Formula & System & Theory & Remark & Result \\
\hline
thermal atomic layer deposition of NiSi on the Ni/Si-terminated NiSi(010) surface (axes b < a < c) using Ni(CO)4, followed by SiCl4 and then H2 & doses: 10 Pa for 2 s then 100 Pa for 10 s then 100 Pa for 10 s, with 5 s purges & a mean-field microkinetic model on rev-vdW-DF2 (worse than guessing on published processes) & this model missed its lab check; growth from the precursor alone may be false; the model has no sink for the precursor's carbon, so any that stays limits growth; saturation is unsure, as dense layers rebuild the surface; unlimited, CVD-like growth from an endless supply of gas, off the film's composition, with solid C favoured & net Ni growth per cycle (200 °C) 150 atoms/nm²; net Si growth per cycle (200 °C) 0.00 atoms/nm²; net Ni growth per cycle (300 °C) 1600 atoms/nm²; net Si growth per cycle (300 °C) 0.011 atoms/nm²; net Ni growth per cycle (400 °C) 14000 atoms/nm²; net Si growth per cycle (400 °C) 0.43 atoms/nm² \\
Ni thermal ALD on the Ni(111) surface with alternating Ni(dmap)2 and N2H4 pulses, Ni(dmap)2 first & doses: 10 Pa for 2 s then 100 Pa for 10 s, with 5 s purges, dmap: 1-dimethylamino-2-propoxide & a mean-field microkinetic model on r²SCAN+rVV10//rev-vdW-DF2 (worse than guessing on published processes) & this model missed its lab check; the model has no sink for the precursor's carbon, so any that stays limits growth; saturation is unsure, as dense layers rebuild the surface; self-limited growth, with solid C favoured & net Ni growth per cycle (200 °C) 2.3 atoms/nm² \\
thermal NiSi2 ALD with allylcyclopentadienylnickel pulsed before the co-reactant SiH2Cl2 on silicon-terminated NiSi2(111) & doses: 10 Pa for 2 s then 100 Pa for 10 s, with 5 s purges & a mean-field microkinetic model on r²SCAN+rVV10//rev-vdW-DF2 (worse than guessing on published processes) & this model missed its lab check; growth from the precursor alone may be false; the model has no sink for the precursor's carbon, so any that stays limits growth; some by-products' volatility is assumed; saturation is unsure, as dense layers rebuild the surface; no growth of NiSi2, with solid C favoured; that may be false, as this functional puts deposition too far uphill & net Ni growth per cycle (300 °C) 0.0053 atoms/nm²; net Si growth per cycle (300 °C) 0.00 atoms/nm²; net Ni growth per cycle (400 °C) 0.012 atoms/nm²; net Si growth per cycle (400 °C) 0.0057 atoms/nm² \\
thermal ALD growth of NiAl (Ni(CO)4 → AlH3(N(CH3)3)) on NiAl(110) with mixed Al/Ni termination & doses: 10 Pa for 2 s then 100 Pa for 10 s, with 5 s purges & a mean-field microkinetic model on r²SCAN+rVV10//rev-vdW-DF2 (worse than guessing on published processes) & this model missed its lab check; growth from the precursor alone may be false; the model has no sink for the precursor's carbon, so any that stays limits growth; unlimited, CVD-like growth from an endless supply of gas, with solid C favoured; the co-reactant alone keeps depositing its own metal & net Ni growth per cycle (300 °C) 96000 atoms/nm² \\
thermal ALD of Ni2Si on Ni-terminated δ-Ni2Si(100) (axes b < a < c) from Ni(Me-amd)2, then SiCl4, then H2 & doses: 10 Pa for 2 s then 100 Pa for 10 s then 100 Pa for 10 s, with 5 s purges, Me-amd: N,N'-dimethylacetamidinate & a mean-field microkinetic model on optB88-vdW//rev-vdW-DF2 (worse than guessing on published processes) & this model missed its lab check; growth from the precursor alone may be false; the precursor already loosens a ligand as it lands; the model has no sink for the precursor's carbon, so any that stays limits growth; unlimited, CVD-like growth from an endless supply of gas, off the film's composition & net Ni growth per cycle (100 °C) 500 atoms/nm²; net Si growth per cycle (100 °C) 0.0097 atoms/nm² \\